Calculated properties

[DFT (PBEsol)] Sr₄ZnIn [P4/mmm, #123], -2.4% uniaxial strain along [001] (remark: without LO-TO splitting): highest-frequency Γ mode without LO–TO splitting = 118 cm-1
[SCAN+rVV10] Al₅PAs₃Sb [Imm2, #44]: formation energy = -0.5 eV per atom
[r2SCAN+SOC] CsCl-type CoSi, -2.25% biaxial strain in the (001) plane, other dimensions held: N(E) within ~0.2 eV of EF = 0.524 states/eV per atom, maximum atom-resolved spin moment = 0.836 Bohr magnetons, largest absolute orbital contribution to an atom's magnetic moment = 0.014 Bohr magnetons
[hybrid DFT (HSE06)] Hf₃ZrO₈ [Pm, #6]: calculated electronic band gap = 4.8 eV
[DFT (PBEsol)] Sn₂Ge₅C [Cmm2, #35], +0.8% biaxial strain in the (100) plane: N(E) within ~0.2 eV of EF = 0.168 states/eV per atom, elastic strain energy = 1.215 meV/atom, mean biaxial stress (tension positive) = 0.958 GPa
[hybrid DFT (HSE06)] double perovskite LiLa₂NbO₆: calculated electronic band gap = 5.1 eV
[N12] Sb₃GaN₄ [P3m1, #156]: lowest zone-center optical phonon frequency (negative if imaginary) = 49.39 cm-1
[hybrid DFT (HSE06)] PbMgSSe [R3m, #160]: calculated electronic band gap = 1.3 eV
[DFT (r2SCAN)] AgAlSnS₄ [I4̄, #82], +1.6% biaxial strain in the (001) plane, other dimensions held: static dielectric constant ε0 = 8
[DFT (PBEsol)] BaCaN₁₂ [Pm, #6]: mean atomic volume = 14 A^3/atom
[DFT (PBEsol)] Ag₅Pd [R32, #155]: formation energy = 0.0 eV per atom
[hybrid DFT (HSE06)] In₅P₂As₃ [I4̄m2, #119]: mean atomic volume = 27 A^3/atom
[DFT (LDA)] TiCuAl2 [P4/mmm]: formation energy = -0.4 eV per atom
[hybrid DFT (HSE06)] LaRh₂B₂O [I4/mmm, #139], +1.5% shear strain between [110] and [001]: lowest zone-center optical phonon frequency (negative if imaginary) = 115.5 cm-1
[MN15-L] LaAlTe2 [Pm], -2.4% uniaxial strain along [001]: calculated smallest valence-to-conduction band gap at the same k-point = 0.719 eV
[DFT (PBEsol)] LuGeS [P4/nmm, #129]: ρ_calc = 8.128 g/cm3, mean NN distance = 2.656 Å, unit-cell edge length a = 3.670 Å, c-axis length = 8.485 Å, mean bond length between the Lu site and its 9 nearest neighbours = 2.884 Å
[WC] cubic double perovskite Cs₂InBiCl₆: mean atomic volume = 35 A^3/atom
[DFT (LDA)] TaNbCo₆Al₄ [I4/mmm, #139]: N(E) within ~0.4 eV of EF = 0.612 states/eV per atom
[DFT (PBEsol)] antifluorite Mg₂Si, +1.5% biaxial strain in the (110) plane: elastic strain energy = 3.784 meV/atom, mean biaxial stress (tension positive) = 1.865 GPa
[PET-OMAD-S (machine-learned potential)] Ta3NbRh4In2 [Amm2], +0.8% biaxial strain in the (010) plane: elastic strain energy = 1.668 meV/atom, mean biaxial stress (tension positive) = 1.963 GPa
[hybrid DFT (HSE06)] GaAl₃N₃As [P3m1, #156], -1.6% biaxial strain in the (0001) plane (remark: doubtful): elastic strain energy = 6.320 meV/atom
[EAM (force field)] WPtAu [P4/nmm, #129] (remark: doubtful: it relaxed to a cell whose proportions differ from the given one's by over 8%): mean atomic volume = 16 A^3/atom
[BEEF-vdW] Ba₂InAl₃ [Cm, #8] (remark: doubtful: it includes the strain energy of another functional's geometry): formation energy = -0.3 eV per atom
[DFT (r2SCAN)] Al4NSb3 [I-42m], +4.5% uniaxial strain along [110], other dimensions held (remark: without LO-TO splitting): highest-frequency Γ mode without LO–TO splitting = 529 cm-1